First-principles data

ordered ReMoS1.5SeTe1.5 (space group Cm) | SevenNet-l3i5 (machine-learned potential) (remark: doubtful: it includes the strain energy of another functional's geometry) | mixing enthalpy with respect to Cm Mo4S3Se2Te3 and Cm Re4S3Se2Te3: 7.177 meV atom⁻¹